Crystal; Space group; Case; Method; Calculated band gap [eV]; observed
Mo5Al2C2N; R-3m, rhombohedral; fixed Ti5Al2C2N cell; OFR2; 0.00; -
PbSnTe2; P2/m, monoclinic; -; DFT (r2SCAN); 0.21; -
Bi2STeH2; P-3m1, trigonal; -; PBEsol+SOC; 0.00; -
simple cubic Sn; -; -; PBEsol+D3(BJ); 0.00; Sn (α, Fd-3m): band gap = 0.0 eV (0 K)
PdSiSe; Pca21; -; hybrid DFT (HSE06); 0.39; -
SbNiF6; R-3, rhombohedral; -; SCAN; 0.00; -
Nb6NiBi2; P-62m, hexagonal; fixed Mn6NiBi2 cell; HISS; 0.00; -
Ba3Ge2Si2; Immm; -; BLYP; 0.00; -
Ag4CdHgSn2S4Se4; P1; at 1 GPa; hybrid DFT (HSE06); 0.91; -
ordered GeS1.25Te0.75; P3m1, trigonal; -; HSE06+D3(BJ); 0.00; -
MgFePd6; P4/mmm; -2% biaxial strain in the (001) plane; DFT-PBEsol; 0.00; -
Ca2BiSbO6; R-3, rhombohedral; -; B3PW91; 4.14; -
Cr2O; Pbcn, orthorhombic; fixed Cr2N cell; hybrid DFT (HSE06); 0.00; -
ZrGeO4; R-3m, rhombohedral; -; r2SCANh; 2.97; -
Lu8O8H7F; R3m; at 15 GPa; DFT (r2SCAN); 3.43; -
Mg3La3NiPd2; P-62m; -; HISS+SOC; 0.00; -